DFT results

GW (G₀W₀@r2SCAN) run on 4H-zinc sulfide finished: onset energy of strong light absorption (abs. coeff. 10/μm) = 4.829 eV, reflectivity at 589 nm = 16.01 %, 589 nm refractive index = 2.334, Im(ñ) at 589 nm = 0.000, 193 nm refractive index = 3.128, Im(ñ) at 193 nm = 1.212; vs lab value: ZnS (phase not stated): refractive index = 2.36 (Ag-activated scintillator)
GW (G₀W₀@HSE06) run on YBiCu2Te4 (space group P2/m) finished: onset energy of strong light absorption (abs. coeff. 10/μm) = 2.285 eV, reflectivity at 589 nm = 40.22 %, 589 nm refractive index = 4.463, Im(ñ) at 589 nm = 0.144, 193 nm refractive index = 1.454, Im(ñ) at 193 nm = 1.965
HSE12 run on MgGeP2 (space group I-42d), +1% biaxial strain in the (001) plane finished: onset energy of strong light absorption (abs. coeff. 10/μm) = 3.091 eV, reflectivity at 589 nm = 26.31 %, 589 nm refractive index = 3.106, Im(ñ) at 589 nm = 0.000, 193 nm refractive index = 2.118, Im(ñ) at 193 nm = 2.528
GAM run on ZrNaPO5 (space group C2/c, No. 15), +3.6% (001) biaxial strain finished: onset energy of strong light absorption (abs. coeff. 10/μm) = 4.411 eV, reflectivity at 589 nm = 9.574 %, 589 nm refractive index = 1.896, Im(ñ) at 589 nm = 0.000, 193 nm refractive index = 1.685
HSE06+D3(BJ) run on Ta3SBr7 (space group Cm, No. 8), uniaxial strain ε = +1.5% along [010] finished: onset energy of strong light absorption (abs. coeff. 10/μm) = 1.736 eV, reflectivity at 589 nm = 14.40 %, 589 nm refractive index = 2.205, Im(ñ) at 589 nm = 0.179, 193 nm refractive index = 2.396, Im(ñ) at 193 nm = 0.858
rev-vdW-DF2 run on ReTaTe4 (space group Pmmn, No. 59) finished: onset energy of strong light absorption (abs. coeff. 10/μm) = 1.047 eV, reflectivity at 589 nm = 45.71 %, 589 nm refractive index = 4.539, Im(ñ) at 589 nm = 1.663, 193 nm refractive index = 1.544, Im(ñ) at 193 nm = 2.165
DD-RSH-CAM run on B6NP5 (space group Pmm2, No. 25), (001) biaxial strain, ε_∥ = +3%, ε_⊥ = 0 finished: onset energy of strong light absorption (abs. coeff. 10/μm) = 4.092 eV, reflectivity at 589 nm = 25.03 %, 589 nm refractive index = 3.002, Im(ñ) at 589 nm = 0.023, 193 nm refractive index = 4.493, Im(ñ) at 193 nm = 2.264
GW (G₀W₀@HSE06) run on AgInTe2 (space group P21) finished: onset energy of strong light absorption (abs. coeff. 10/μm) = 1.731 eV, reflectivity at 589 nm = 31.23 %, 589 nm refractive index = 3.377, Im(ñ) at 589 nm = 0.694, 193 nm refractive index = 1.589, Im(ñ) at 193 nm = 2.125; vs lab value: AgInTe2 (chalcopyrite, I-42d): refractive index = 3.4
DFT-PBEsol run on PbZrSr2O6 (space group P21/c, No. 14) finished: onset energy of strong light absorption (abs. coeff. 10/μm) = 3.106 eV, reflectivity at 589 nm = 17.00 %, 589 nm refractive index = 2.404, Im(ñ) at 589 nm = 0.000, 193 nm refractive index = 2.083, Im(ñ) at 193 nm = 1.170
rev-vdW-DF2 run on Pb3Cl2Br4 (space group P-3m1, No. 164) (remark: doubtful: it relaxed to a cell whose proportions differ from the given one's by over 8%) finished: onset energy of strong light absorption (abs. coeff. 10/μm) = 3.498 eV, reflectivity at 589 nm = 18.50 %, 589 nm refractive index = 2.510, Im(ñ) at 589 nm = 0.000, 193 nm refractive index = 0.762, Im(ñ) at 193 nm = 1.961
DFT-HSE06 run on PbFCl-type NdSF finished: onset energy of strong light absorption (abs. coeff. 10/μm) = 2.216 eV, reflectivity at 589 nm = 28.87 %, 589 nm refractive index = 3.318, Im(ñ) at 589 nm = 0.117, 193 nm refractive index = 2.554, Im(ñ) at 193 nm = 0.407; vs lab value: refractive index = 2.04 (tetragonal, PbFCl type, least principal value, immersion)
MS0 run on Si2C3 (space group C2/m, No. 12) finished: onset energy of strong light absorption (abs. coeff. 10/μm) = 3.108 eV, reflectivity at 589 nm = 26.41 %, 589 nm refractive index = 3.114, Im(ñ) at 589 nm = 0.000, 193 nm refractive index = 3.249, Im(ñ) at 193 nm = 1.778
DD-PBE0+SOC run on HfTi3O8 (space group P422) finished: onset energy of strong light absorption (abs. coeff. 10/μm) = 3.851 eV, reflectivity at 589 nm = 18.41 %, 589 nm refractive index = 2.503, Im(ñ) at 589 nm = 0.000, 193 nm refractive index = 2.750, Im(ñ) at 193 nm = 1.583
PBE0 run on Cs3H2F (space group I4/mmm) finished: onset energy of strong light absorption (abs. coeff. 10/μm) = 4.544 eV, reflectivity at 589 nm = 5.720 %, 589 nm refractive index = 1.629, Im(ñ) at 589 nm = 0.000, 193 nm refractive index = 1.743, Im(ñ) at 193 nm = 0.263
DFT-r2SCAN run on LiLuF4 (space group I41/a) finished: onset energy of strong light absorption (abs. coeff. 10/μm) = 8.904 eV, reflectivity at 589 nm = 4.262 %, 589 nm refractive index = 1.520, Im(ñ) at 589 nm = 0.000, 193 nm refractive index = 1.639, Im(ñ) at 193 nm = 0.000; vs lab value: refractive index = 1.46 (single crystal, at 1000 nm, in the basal plane)
DFT-r2SCAN run on SbGaO3 (space group Cm, No. 8) finished: onset energy of strong light absorption (abs. coeff. 10/μm) = 4.086 eV, reflectivity at 589 nm = 14.60 %, 589 nm refractive index = 2.236, Im(ñ) at 589 nm = 0.000, 193 nm refractive index = 2.276, Im(ñ) at 193 nm = 1.399
rVV10 run on C4Te6 (space group P21/c, No. 14) finished: onset energy of strong light absorption (abs. coeff. 10/μm) = 1.014 eV, reflectivity at 589 nm = 37.02 %, 589 nm refractive index = 3.045, Im(ñ) at 589 nm = 1.725, 193 nm refractive index = 1.736, Im(ñ) at 193 nm = 1.857
r2SCANh run on SnLi4SiS6 (space group P1, No. 1) finished: onset energy of strong light absorption (abs. coeff. 10/μm) = 3.896 eV, reflectivity at 589 nm = 13.85 %, 589 nm refractive index = 2.185, Im(ñ) at 589 nm = 0.000, 193 nm refractive index = 2.646, Im(ñ) at 193 nm = 1.194
evGW0@r2SCAN run on NaCsO8BrCl (space group R3m, No. 160) finished: onset energy of strong light absorption (abs. coeff. 10/μm) = 9.756 eV, reflectivity at 589 nm = 4.186 %, 589 nm refractive index = 1.514, Im(ñ) at 589 nm = 0.000, 193 nm refractive index = 1.595, Im(ñ) at 193 nm = 0.000
BEEF-vdW run on Cd3BeTeS3 (space group Amm2, No. 38) finished: onset energy of strong light absorption (abs. coeff. 10/μm) = 2.682 eV, reflectivity at 589 nm = 23.27 %, 589 nm refractive index = 2.842, Im(ñ) at 589 nm = 0.231, 193 nm refractive index = 1.960, Im(ñ) at 193 nm = 1.833
DFT-HSE06 run on CdMgGe2P3As (space group P1, No. 1) finished: onset energy of strong light absorption (abs. coeff. 10/μm) = 2.564 eV, reflectivity at 589 nm = 32.47 %, 589 nm refractive index = 3.647, Im(ñ) at 589 nm = 0.085, 193 nm refractive index = 1.774, Im(ñ) at 193 nm = 2.553
DFT-HSE06 run on TaLi7O6 (space group R3, No. 146) finished: onset energy of strong light absorption (abs. coeff. 10/μm) = 6.437 eV, reflectivity at 589 nm = 7.822 %, 589 nm refractive index = 1.776, Im(ñ) at 589 nm = 0.000, 193 nm refractive index = 2.593, Im(ñ) at 193 nm = 0.121
DFT-r2SCAN run on ordered Cd0.25Zn0.75O (space group R-3m, No. 166), +1% (0001) biaxial strain finished: onset energy of strong light absorption (abs. coeff. 10/μm) = 2.906 eV, reflectivity at 589 nm = 17.98 %, 589 nm refractive index = 2.468, Im(ñ) at 589 nm = 0.095, 193 nm refractive index = 2.060, Im(ñ) at 193 nm = 0.827
DD-r2SCANH run on Mg4SSe2Te (space group Aem2) finished: onset energy of strong light absorption (abs. coeff. 10/μm) = 5.278 eV, reflectivity at 589 nm = 12.55 %, 589 nm refractive index = 2.098, Im(ñ) at 589 nm = 0.000, 193 nm refractive index = 3.171, Im(ñ) at 193 nm = 1.177